{"compound": "RuFeP₂ (ruthenium iron phosphide)", "space_group": "Pmc2₁", "system": "neutral phosphorus-on-ruthenium antisite, 32 atoms per supercell, pure elements as reference", "method": "MACE-MPA-0 (machine-learned potential)", "ΔEf [eV]": 2.68}